First-principles data

Calculations on the band of the skeletal bend at CH bonded to two C and Ru (mixed with the antisymmetric Ru-C stretch of CH bonded to two C and Ru; the lower in wavenumber of 2 such; one mode per cell) at the reacting site before the step O-Ru(EtCp)* + N2H4 → O-Ru(NHNH2)* + EtCpH (earlier: Ru(EtCp)(dmpd) binds at O-H and loses dmpd as Hdmpd; dmpd = 2,4-dimethylpentadienyl) on hydroxylated α-cristobalite SiO$_2$(101) (single silanols, 4.9 OH/nm²) (cell area 1.6 nm²) with rev-vdW-DF2 (remark: not checked against measurements) yield an absolute IR intensity A per cell (E-field perpendicular to the surface) of 0.2 km/mol.
Calculations on the band of the bend of CH bonded to three Si (2 modes per cell) at the reacting site after the step PH3(g) → PH2* + H* (at the two atoms of one dimer (bare Si and bare C)) on clean Si(001)-2×1 (2.4 nm² cell) with GGA-PBEsol (remark: not checked against measurements; the product may have lower forms) yield an absolute IR intensity A per cell (E-field perpendicular to the surface) of 1.6 km/mol.
Calculations on the band of the free N-H stretch of hydrogen-bonded NH2 bonded to Hf and Si (one mode per cell) at the reacting site after the step N-H* + Hf(NMe2)4 → N-Hf(NMe2)3* + HNMe2 on β-Si$_3$N$_4$(10$\bar{1}$0) functionalized with NH$_2$ at 4.5/nm² and NH at 4.5/nm² (cell area 1.3 nm²) with GGA-PBEsol (remark: not checked against measurements; the product may have lower forms; rough, from few k-points) yield an infrared band strength per cell, summed over the two in-plane axes of 20 km/mol.